DFT results

Crystal  Case  Functional  Remark  Result
a-SiO2 slab with 4.1 surface OH per nm²  reaction CCTBA → Co2(CO)5(C6H10)* + CO (CCTBA = dicobalt hexacarbonyl tert-butylacetylene), 1.45 nm² cell  rev-vdW-DF2//r2SCAN+rVV10  r2SCAN+rVV10 missed its lab check on barriers; a lower path may exist; one patch of a glass that a learned potential made; the saddle may be that of another motion; the slab has a lower form  transition-state energy relative to the adsorbed state 1.72 eV; transition-state level, with the zero of energy at the separated reactants 0.82 eV
CH3CH2CH2 adsorbed on the Cu(111) surface  -  rev-vdW-DF2  -  net Bader charge of the adsorbate -0.25 e; adsorbate-induced work function change, one adsorbate per 0.9 nm² -0.48 eV; highest harmonic wavenumber of the adsorbate 3004 cm^-1